(101)-oriented alpha-cristobalite SiO2 with a silanol number of 4.9 OH/nm2 (all single silanols), reaction O-Zr(NMe2)3* + H2 → O-ZrH(NMe2)2* + HNMe2 (co-reactant's ligand exchange; following O-H* + Zr(NMe2)4 → O-Zr(NMe2)3* + HNMe2; the grafted Zr is bonded to one O and one OH of the surface), A_cell = 1.63 nm² | RPBE//r2SCAN+rVV10 (remark: r2SCAN+rVV10 missed its lab check on barriers; the starting surface has a lower form) | activation barrier (from the adsorbed state): 1.11 eV | transition-state energy (relative to the separated reactants): 1.15 eV | reverse barrier (from the adsorbed products): 0.94 eV | overall barrier (largest rise from any state to a later one, desorption included): 1.15 eV
β-Si3N4(0001) with 6.0 NH2 and 6.0 NH per nm², reaction Co(CO)3(NO) → Co(CO)2(NO)* + CO (neutral ligand's displacement), 1.50 nm² cell | HSE06-D3(BJ)//r2SCAN+rVV10 (remark: not checked against measurements; a higher saddle may lie on the way; its electronic state is in doubt) | activation barrier (from the adsorbed state): 1.02 eV | transition-state energy (relative to the separated reactants): 0.58 eV | reverse barrier (from the adsorbed products): 0.75 eV | overall barrier (largest rise from any state to a later one, desorption included): 1.02 eV